{"compound": "ordered BaGa0.5Al0.5", "space_group": "R3m", "system": "+1.5% biaxial strain parallel to (0001)", "method": "PET-OMat-S (machine-learned potential)", "frequency of the lowest Γ-point optical mode (negative values denote imaginary frequencies) [cm-1]": 48.79}
{"compound": "Kr (krypton)", "space_group": "P63/mmc", "system": "external pressure of 3 GPa", "method": "PET-OMat-S+D3(BJ) (machine-learned potential)", "volume per atom [Å3/atom]": 37.9}
{"compound": "Y4Ga3Si", "space_group": "Cm", "method": "LDA", "formation energy per atom [eV/atom]": -0.79}
{"compound": "Cd4Zn3S6Se", "space_group": "R3m", "system": "at 1 GPa", "method": "MACE-MPA-0 (machine-learned potential)", "volume per atom [Å3/atom]": 23.7}
{"compound": "Ta2NbSi", "space_group": "Ama2", "system": "+0.5% biaxial strain parallel to (010)", "method": "PBEsol", "volume per atom [Å3/atom]": 16.4}
{"compound": "ScLiO2", "space_group": "R-3m", "method": "LDA", "conduction-band effective mass [m_e]": 0.59}
{"compound": "CsKPbF6", "space_group": "P3m1", "system": "-1% biaxial strain in the (0001) plane", "method": "r²SCAN", "strain perpendicular to the (0001) plane [%]": 1.024}
{"compound": "ordered ZnS0.5Se0.5", "space_group": "P-4m2", "method": "PBEsol", "frequency of the lowest Γ-point optical mode (negative values denote imaginary frequencies) [cm-1]": 61.09}